HSE06 predicts that the (11-20) surface of SnAuHf4N2 (space group P-6m2) (d_slab = 4.8 Å) has a calculated VBM–CBM gap of 0.00 eV.
HSE06 predicts that a (010) surface slab of HCdOF (film thickness ~11 Å, plane indexed on the ordered lattice) has an electron affinity χ of 4.09 eV.
PBEsol+D3(BJ) predicts that the (110) surface of ZnMgTe2 (space group I-42d) (d_slab = 15.5 Å) has an electron affinity χ of 3.59 eV.
PBEsol predicts that a Sb atom occupying a Si lattice site (site 1 of 4) in SiO2 (space group P1) (1 of 16 replaced) has a lattice parameter a of 5.054 Å, a b-axis length of 7.066 Å, a c-axis length of 7.083 Å, a mean dopant–neighbour distance over the 4 closest atoms of 1.968 Å and a relative variation of the volume per atom of 1.505 %.
r2SCAN predicts that neutral interstitial La in Cu6La2P3 (space group P31m) (33-site supercell, all Δμ = 0 relative to the elemental phases) has a ΔEf of 3.60 eV.
r2SCAN+SOC predicts that the (110) surface of ZrSnTe4 (space group Imma) (5.6 Å film) has an electron work function of 4.95 eV.
HSE06 gives a neutral Te monovacancy (next to 4 Zn) in Zn3MgSeTe3 (space group Cm) (simulation box of 32 atoms) a calculated largest spacing between adjacent energy levels near the Fermi level of 1.612 eV and a calculated E_LUMO − E_HOMO of 1.612 eV.
rVV10 gives a Bi atom occupying an In lattice site in thortveitite-type In2Si2O7 (1 of 6 replaced) a calculated largest spacing between adjacent energy levels near the Fermi level of 2.898 eV and a calculated E_LUMO − E_HOMO of 2.898 eV.